First-principles data

La3AuGa2 [P4/mmm] was studied in optPBE-vdW, where its C33 equals 61.97 GPa, its C44 equals 25.23 GPa, its VRH Poisson's ratio equals 0.346, its polycrystalline longitudinal sound velocity equals 3.249 km/s, its polycrystalline transverse sound velocity equals 1.577 km/s and its elastic-constant Debye temperature T<sub>D</sub> equals 175.5 K.
trigonal InB<sub>5</sub>P<sub>4</sub>As<sub>2</sub> [No. 156] was studied in MS0, where its formation enthalpy equals -0.3 eV atom⁻¹.
orthorhombic La<sub>4</sub>Se<sub>3</sub>SF<sub>4</sub> [No. 42] was studied in vdW-DF2, where its directionally averaged hole effective mass (harmonic mean) equals 0.638 m_e and its formation energy referenced to the P-6m2 phases of LaSF and LaSeF equals 5.038 meV atom⁻¹.
Within DSH, Ta2O5 [Pmmn] (+4.5% biaxial strain in the (001) plane) is found to have a calculated band-gap energy of 4.4 eV. Experiment gives unstrained Ta2O5 (phase not stated) a band gap of 4.2 eV (300 K).
tetragonal BaNbNO<sub>2</sub> [No. 99] was studied in DFT-PBEsol (remark: doubtful), where its average high-frequency dielectric constant equals 6.235 and its static refractive index n(0) averaged over directions equals 2.497.
Within DFT-r2SCAN, hexagonal BaGaSi [No. 187] is found to have a formation enthalpy of -0.6 eV atom⁻¹.
Within DFT-r2SCAN, InAl2NP2 [P3m1] (at 8 GPa) is found to have a lowest zone-centre optic mode frequency (negative when imaginary) of 68.11 1/cm, a mean κ<sub>lat</sub> (T = 300 K) of 36.65 W/mK, a lattice thermal conductivity perpendicular to the c axis at 300 K of 42.80 W/mK, a c-axis lattice thermal conductivity at 300 K of 24.34 W/mK and a κ<sub>l</sub>,avg (300 K, no isotope scattering) of 36.73 W/mK.
tetragonal Ti<sub>2</sub>Mo<sub>2</sub>N<sub>3</sub> [No. 139] was studied in OFR2, where its average DOS within approximately ±0.2 eV of the Fermi level equals 0.387 states/eV per atom.
LuNiF6 [R-3] was studied in DFT-PBEsol (remark: without LO-TO splitting), where its highest-frequency Γ mode without LO–TO splitting equals 586 1/cm.
hexagonal VNi<sub>5</sub> [No. 189] was studied in DFT-r2SCAN, where its lowest zone-centre optic mode frequency (negative when imaginary) equals 155.8 1/cm.
Within DFT-PBEsol, orthorhombic BaAlGaSe<sub>4</sub> [No. 40] (-1.5% uniaxial strain along [001]) is found to have a lowest zone-centre optic mode frequency (negative when imaginary) of 30.50 1/cm, an average high-frequency dielectric constant of 5.913 and a static refractive index n(0) averaged over directions of 2.432.
SrLa2InN [P4/mmm] was studied in PET-OMat-S (machine-learned potential), where its lowest zone-centre optic mode frequency (negative when imaginary) equals 42.38 1/cm.